DFT results

zirconium disilicide (ZrSi2) (Cmcm), off-center substitutional F at the Si site, the 4c Si site whose nearest neighbor is Si at 2.60 Å by DFT-r2SCAN → ΔV_rel, 216-site supercell 4.1 Å3, minimum interatomic distance between the defect atom and Zr 2.20 Å, distance of the F defect atom from the centre of its site 0.86 Å, Q_Bader(F), defect atom -0.83 e
Al-O bond breaking by OH⁻(aq) in Al2O3 modeled as an Al(OH)2(H2O)-OAl(OH)2(H2O) cluster, 3 further explicit waters, etchant at 1 mol/L, hydrolysis by DLPNO-CCSD(T)/CBS//B3LYP-D4 plus ωB97M-V/SMD solvation (remark: this method missed its lab check; the change with temperature is unreliable; the metal has fewer neighbors than in many solids, so may react far more easily than its film; the metal may hold too few waters; ωB97M-V's barriers on metals are below measured ones; forms with a further bridge, which can be much lower, were left out) → log₁₀(k_TST/s⁻¹) per bond (80 °C, [etchant] = 1 M) 8.0
perovskite LaScO3, stress-free, space group Pnma, pseudocubic axes a ≤ b ≤ c, single domain at 0 K and fixed strain by DFT-PBEsol (remark: not checked against measurements) → differential permittivity along a averaged over fields from −1 to +1 MV/cm 32.3, P_ind along a at 1 MV/cm 2.77 μC/cm2, ESD at 1 MV/cm along a 1.38 J/cm³
Ge(001)-(2×1):Cl surface, apart from the reacting sites, reaction BH3(g) → BH2* + H* (dissociative adsorption) at the two atoms of one dimer (bare Ge and bare Ge), 2.56 nm² cell by rev-vdW-DF2//r²SCAN+rVV10 (remark: r2SCAN+rVV10 missed its lab check on barriers) → Ea from the adsorbed state 0.15 eV, ETS − E(separated reactants) -0.98 eV
Ir(111) (clean surface), C atom (in C8H13Pt; bonded to 3 H and Pt; one of 2 alike) of the adsorbed product of the step Pt(MeCp)Me3 → Pt(MeCp)Me2* + Me*, coverage 0.98 per nm² by r²SCAN on r²SCAN+rVV10 geometries (remark: the product may have lower forms) → atoms-in-molecules (AIM) charge on C in the ground state -0.13 e, Bader charge on C in the core-hole state, including the charge of the hole -1.07 e, increase in the adsorbate's Bader electron population with the core hole (an overestimate of the charge transfer) 0.82
CHNH* → CH* + NH* on Hf/N-terminated HfN(100) by rev-vdW-DF2 (remark: not checked against measurements; the program warned about an electronic state) → reaction energy with each species adsorbed separately 1.04 eV
TiN(100) (clean surface), bis(cyclopentadienyl)dimethylhafnium adsorbed, 1.16 nm² cell by r²SCAN+rVV10 → adsorption-induced dipole moment per cell, positive if its positive end points away from the surface 0.50 e Å, adsorption-induced work function change -0.78 eV, zero-point energy correction to the adsorption energy 0.03 eV, ΔS_ads (harmonic, 250 °C, 1 bar) -196 J/(mol K)
zinc(II) oxide (ZnO) (P6_3mc), wurtzite structure, in shear on (11-20) along [0001], other stresses relaxed by DFT-r2SCAN → relative change in shear-plane spacing at 1.4% shear strain 0.0 %, relative change in shear-plane spacing at 3.5% shear strain -0.1 %, relative change in shear-plane spacing at 7% shear strain -0.3 %, relative change in shear-plane spacing at 10.5% shear strain -0.7 %, relative change in shear-plane spacing at 14% shear strain -1.3 %, relative change in shear-plane spacing at 17.5% shear strain -2.1 %
carbon interstitial at the 40.5° asymmetric Σ23 grain boundary (5 -14 3)/(-5 -13 6) in body-centered cubic molybdenum, site ranked 69 of 82 from the most stable by a learned potential, 0.66 solute atoms per nm² by RPBE (remark: not checked against measurements) → segregation energy E_seg, referenced to the lowest-energy site in bulk Mo (negative means segregation is favorable) -0.16 eV
nickel monoaluminide (NiAl) (Pm-3m), ledge along [1-11] on the (110)-oriented surface, unreconstructed, one layer high, from the vicinal (6 5 -1) surface with terraces 12.9 Å wide by DFT-PBEsol (remark: such dipoles came out smaller than the few measured ones) → step dipole per period along the edge (positive values lower the work function) 0.195 D
surface step RhCl(PF3)2* + H* → Rh(PF3)2* + HCl* on the (111) face of rhodium by r²SCAN+rVV10//rev-vdW-DF2 (remark: this method puts whole depositions too far uphill; the slab's lower magnetic state isn't used) → reaction energy with each species adsorbed separately 1.75 eV
perovskite SrTiO3 with 1 Sr replaced by La and 1 Ti by Al in a supercell of 4 formula units, lowest arrangement found, (001) film clamped to the lattice of SrMoO3, space group P1, pseudocubic axes a ≤ b, single domain at 0 K and fixed strain by r²SCAN+rVV10 with PBEsol's Born charges and ε∞ (remark: this method missed its lab check; for one orientation of the dopants; the cell is polar, so this may be a frozen ferroelectric's response; omits the quantum motion that keeps real SrTiO3 non-polar) → smallest eigenvalue of the static dielectric tensor 47.1, median eigenvalue of the static permittivity tensor εs 110, largest principal static dielectric constant 117
hydrogenated amorphous silicon carbide (SiC:H) with 42% H (modelled as Si40C44H60), reaction Si-CH3 + H2 → Si-H + CH4 of one molecule with one Si-CH3 bond, at one 1.88 Å bond picked for a low transition state and for a low product, with the attacked Si bonded to 2 C and 2 Si, and the leaving C to 3 H and 1 Si at angles of 108°, 109° and 114° to the bond, with the molecule beside it, before it reacts by r²SCAN+rVV10 (remark: the glass is a bond-switching model) → Bader charge on the attacked Si atom 1.48 e, Bader charge of the leaving carbon -0.71 e, net atomic charge of the molecule's attacking H from Bader analysis 0.01 e, net Bader charge on the transferring H -0.03 e
bare W(110) slab, reaction C4H11OSi* + H2O → SiMe3(OMe) + OH* at a full inhibitor layer of methoxytrimethylsilane (bound by SiMe3(OMe) → SiC4H11O* + ½ H2; 2.7 per nm²), 1.48 nm² cell, gas at 10 Pa by transition-state theory on optB88-vdW//r²SCAN+rVV10 (remark: r2SCAN+rVV10 missed its lab check on layers' densities and losses; some of the layer's molecules broke further as it was packed; the loss may only thin the layer) → log₁₀ of the net reaction rate per surface site (s⁻¹) at 150 °C, side reactions ignored -2.5, log₁₀ of the net reaction rate per surface site (s⁻¹) at 250 °C, side reactions ignored -2.1, log₁₀ of the net reaction rate per surface site (s⁻¹) at 350 °C, side reactions ignored -1.8, log₁₀ of the net reaction rate per surface site (s⁻¹) at 450 °C, side reactions ignored -1.6
InGaZnO4 in the amorphous phase, O atom (neighbours Ga at 1.95 Å (which has 5 O), In at 2.04 Å (6 O), In at 2.13 Å (6 O)), defect-free, quenched sample 8, 1 eV broadening, energy scale calibrated to ZnO's measured peak by r²SCAN with a full core hole (remark: not checked against measurements; a learned potential made the glass) → O K-edge σ_abs at peak 1 of 2 0.92 Mb, cross section at the 2nd of 2 maxima in the O K-edge NEXAFS 1.01 Mb
β-LiAg (Pm-3m), r2SCAN structure by r²SCAN with spin–orbit coupling + Boltzmann transport with a constant relaxation time (remark: the same calculation in r2SCAN missed its lab check on Hall coefficients for a constant mean free path) → ordinary low-field Hall coefficient RH at 295 K (negative for electrons) -0.719 ×10⁻¹⁰ m³/C
gas-phase abstraction Ir(EtCp)(cod) + OH → Ir(cyclo[CH2CH2CHCHCH2CHCHCH])(EtCp) + H2O, cod: 1,5-cyclooctadiene by ωB97X-D3(BJ) → Hirshfeld partial charge on the Ir atom of the first product 0.19 e, new O–H bond length in the second product 0.96 Å, Mayer bond order of the new O-H bond in the second product 1.00, Hirshfeld charge at the O center of the second product -0.33 e
gas-phase dissociative ionization e⁻ + GaMe2(NH2) → GaMe2 + NH2⁺ + 2 e⁻ by CCSD(T)//ωB97X-D3(BJ) (remark: not checked against measurements) → 0 K thermochemical threshold energy 15.19 eV
ferroelectric orthorhombic zirconium dioxide, Ge incorporated on the Zr sublattice (GeZr) by DD-RSH-CAM (remark: the carriers may be the host's own; a charge may not be stable) → transition level (0/+2) above Ev 1.65 eV, transition level (0/+2) below Ec 4.81 eV
dried amorphous SiO2 surface with strained, exposed Si and a free OH density of 1.4 nm⁻², surface O atom (bonded to Si, and to Si of the adsorbate; 0.8 Å below the adsorbate-free surface's top heavy atom) beside reacted SiCl4 (split into Cl3Si (on O) and Cl (on Si)), coverage 0.69 per nm² by HSE06 ΔSCF on r²SCAN+rVV10 geometries (remark: its lab check passed, but had no case like this; one small patch, and a learned potential made the glass; the surface is metastable, as it has a lower form; other products may be lower) → O 1s XPS peak position on a binding-energy scale zeroed at the adsorbate-free surface's vacuum level and calibrated with one measured line 538.30 eV, EB(O 1s) − EB(substrate O 1s) 0.14 eV
clean Si(111)-2×2 with adatoms, band of the antisymmetric Si-H stretch of SiH3 bonded to Si (one mode per cell) at the reacting site after the step Si2H6(g) → Si2H5* + H* (at an adatom and the nearest rest atom (bare Si and bare Si)), 1.5 nm² cell by rev-vdW-DF2 (remark: the product may have lower forms) → harmonic frequency 2143 cm⁻¹
electron-induced dipolar dissociation of gaseous SeO2Cl into O⁻ and SeOCl⁺ by CCSD(T)//ωB97X-D3(BJ) (remark: not checked against measurements) → 0 K thermochemical threshold energy 10.45 eV
zinc-blende InP (F-43m), Co on In's site by DFT-HSE06 (remark: this method missed its lab check) → highest stable charge state 0.00 e, minimum stable charge q_min -1 e
electron-induced dipolar dissociation of gaseous SeHBr into H⁻ and SeBr⁺ by r²SCAN-D4//ωB97X-D3(BJ) (remark: not checked against measurements) → 0 K thermochemical threshold energy 11.24 eV
monoclinic gallium(III) oxide, Mn incorporated on the Ga sublattice (MnGa), on the Ga site with 6 O neighbours at a mean 2.00 Å, net spin 3 μB at charge +1 and 4 μB at charge 0 by DFT-HSE06 (remark: such values missed their lab check) → Franck–Condon relaxation energy in charge state +1 after a vertical transition from charge state 0 1.25 eV, dimensionless Huang–Rhys coupling constant S for the defect relaxing in charge state +1 from its charge 0 geometry 24, effective phonon energy at charge +1, +1/0 configuration coordinate 48 meV, Franck–Condon relaxation energy in charge state 0 after a vertical transition from charge state +1 1.35 eV, dimensionless Huang–Rhys coupling constant S for the defect relaxing in charge state 0 from its charge +1 geometry 29, effective phonon energy at charge 0, +1/0 configuration coordinate 42 meV
cleavage of the Si–Si bond in the Si cluster model Si(SiH3)2(OH)-SiH3 by aqueous F⁻, 4 further explicit waters, etchant at 1 mol/L, associative path by PBE0-D3(BJ)/SMD//B3LYP-D4 (remark: this method missed its lab check; the change with temperature is unreliable) → log₁₀(k_TST/s⁻¹) per bond (80 °C, [etchant] = 1 M) 0.5
surface reaction CH2CC_ads → CHCC_ads + H_ads on Al3Sc(111), Al/Sc termination by rev-vdW-DF2 (remark: this method missed its lab check) → activation energy (Ea) relative to the adsorbed reactant state 0.48 eV
cobalt disilicide (CoSi2), (112)-oriented surface, fluorite structure, unreconstructed, terrace ending in a whole Si-Co-Si layer, vicinal to (111), second lowest-energy edge termination in PBEsol at midway chemical potentials, whose least coordinated atom is Si with 5 neighbours, stoichiometric by r²SCAN+rVV10 on rescaled PBEsol geometries (remark: not checked against measurements) → work function φ 4.97 eV
amorphous mixed oxide of indium, gallium and zinc in the atomic proportions 1:3:6, Ga atom (with a share of the trapped electrons; neighbours O at 1.86, 1.93 and 1.95 Å; nearest metal Ga at 2.50 Å; 1.68 Å from the defect) at an O vacancy (charge 0; the missing O was bonded to 2 Ga and 1 Zn; nearest metals Ga at 1.3 Å, Ga at 1.7 Å, Zn at 2.3 Å, Ga at 3.1 Å and Zn at 3.1 Å) by DFT-r2SCAN (remark: not checked against measurements; a learned potential made the glass; with the core hole its sign may differ) → initial-state Ga 1s binding energy relative to the average for gallium in the defect-free film 0.07 eV, initial-state Ga 1s core-level binding energy shift relative to the same atom in the defect-free structure 0.07 eV
isolated slab with 8 metal-atom layers built from bulk ferroelectric Pca21 HfO2 in the (011) orientation, polar axis c, with 1 × (3 O replaced by 2 N) on each face per 37 Å² cell by LDA on r²SCAN+rVV10 geometries (remark: not checked against measurements) → bulk energy of the parent phase with respect to monoclinic P21/c bulk 48.6 meV per cation, ΔE_vac (P+ surface minus P− surface) -1.07 eV
aqueous-phase complex formation step [NiF(H2O)5]⁺ + F⁻ ⇄ [NiF2(H2O)4] + H2O by PBE0-D3(BJ)/SMD//B3LYP-D4 with no outer waters (remark: the same calculation in ωB97M-V/SMD missed its lab check; the method's mean absolute error on like measurements is 8.8 log units) → log K for binding at 25 °C 10.2
gas-phase dissociation ZrCpH3⁺ (rearranged) → ZrH3 + Cp⁺ by ωB97M-V//ωB97X-D3(BJ) (remark: not checked against measurements) → 0 K dissociation energy 5.74 eV